Au<sub>5</sub>Cu<sub>3</sub> (space group P4/mmm, tetragonal), (110) surface plane, 4.0 Å film by AM05 → work function 5.09 eV
ScAg<sub>8</sub> (space group I4/mmm, tetragonal), (100) surface plane, 8.6 Å film by HSE06 → work function 4.21 eV
Au<sub>3</sub>SnBi<sub>3</sub>, film, in (10-11) orientation,, about 14 Å thick (on the ordered crystal's own axes) by optB88-vdW → work function 4.19 eV
NbIrIn (space group P-62m), (10-10) surface, 13.3 Å film by HSE06 → work function 4.43 eV
Zr<sub>2</sub>TiNbN<sub>4</sub> (space group P4mm, tetragonal), (110) surface plane, 11.1 Å film by HSE06 → work function 2.37 eV
BaSrZn<sub>2</sub>Sn<sub>2</sub> (space group P-3m1, trigonal), (11-20) surface plane, 9.2 Å film by optPBE-vdW → work function 3.38 eV
MnFe<sub>2</sub>Al<sub>3</sub>, film, in (101) orientation,, about 8 Å thick ({310} on the underlying cubic axes), with In for the outermost Al by PBEsol → work function 4.22 eV
HfPt2, (101) film, about 13 Å thick ({301} on the underlying tetragonal axes), with Ni for the outermost Pt by optB88-vdW → work function 4.66 eV